First-principles data

formula  case  functional  d_max from Hf to its first coordination shell [Å]  lattice strain Δd/d_0 of the (001) planes [%]
m-hafnium(IV) oxide  biaxially strained by -1% in the (001) plane  PBE  2.269  0.929